DFT results

Within r2SCAN+D3(BJ)+SOC, a neutral Ga-on-Mg antisite in Sr3Mg2Au4Ga2 in P-3m1 (33-atom cell) is found to have a density of states within about 0.4 eV of the Fermi energy of 0.508 states/eV per atom.

CuLaO3 in R-3c, #167 was studied in GGA-PBEsol, where its density of states within about 0.4 eV of the Fermi energy equals 0.264 states/eV per atom.

Within HISS, Cu8Y3Mg in Cm, #8 is found to have a density of states within about 0.4 eV of the Fermi energy of 0.456 states/eV per atom.

Within GGA-PBEsol, AlMn in Pmma, #51 is found to have a density of states within about 0.4 eV of the Fermi energy of 0.662 states/eV per atom, a DOS spin polarization near EF of -32.20 % and a maximum atom-resolved spin moment of 2.293 μB. Experimentally, AlMn (τ, P4/mmm) has an ordered moment of 1.94 μB (for Mn).

The Ti_{Al} defect in Al2Pd in Fm-3m, #225 (1 of 32 replaced) was studied in GGA-PBEsol (remark: doubtful), where its density of states within about 0.4 eV of the Fermi energy equals 0.393 states/eV per atom.

CuNi3S8 in R-3, #148 was studied in GAM (remark: doubtful: the cells may be in different spin or electronic states, so their differences needn't come from the stated change), where its density of states within about 0.4 eV of the Fermi energy equals 0.643 states/eV per atom.

A neutral Co-on-Mn antisite in MnCo2Sn in P4/mmm (32-atom cell) was studied in r²SCAN, where its density of states within about 0.4 eV of the Fermi energy equals 0.617 states/eV per atom, its DOS spin polarization near EF equals -13.16 %, its total spin moment per cell equals 42.2 μB and its maximum atom-resolved spin moment equals 3.562 μB.

Pt substituting for Pd in Ir5Pd in P-3m1 (25% Pt) was studied in LDA, where its density of states within about 0.4 eV of the Fermi energy equals 1.043 states/eV per atom.